DFT results

BEEF-vdW gives tetragonal Pb5S4Se (I4/mmm, #139) a calculated band gap of 0.63 eV. r2SCAN+SOC gives SrLaZnIn (F-43m) (on the lattice of CaLaZnIn) a density of states within about 0.2 eV of the Fermi level of 0.582 states/eV per atom and a mean Fermi velocity of 3.450 10⁵ m/s. PBEsol predicts that LiAgIn2SeS3 (P1) has a longitudinal speed of sound in a polycrystal of 3.859 km/s, a transverse speed of sound in a polycrystal of 1.854 km/s and an elastic Debye temperature of 215.4 K. LDA predicts that trigonal CsGeSbI6 (P312, #149) (P = 2 GPa) has a volume of 40.0 Å³/atom. HSE06+D3 gives Y2H2Te3Se (Pm) a calculated band gap of 1.39 eV. PBEsol+D3 gives orthorhombic ZnCdHg2SeTe3 (Pmm2, #25) (remark: without LO-TO splitting) a top optical phonon of 213 cm-1. r2SCAN predicts that W3Nb (Pm-3n) has an electron-phonon coupling constant λ of 0.714 and an electrons' mean free path at 300 K of 3.530 nm. r2SCAN predicts that monoclinic Pb2Ge3C (Cm, #8) has a lattice constant a of 13.43 Å, a lattice constant b of 4.050 Å, a lattice constant c of 5.846 Å, a density of 7.428 g/cm³, a mean distance to the nearest neighbour of 2.269 Å and a β of the conventional cell of 115.0 °.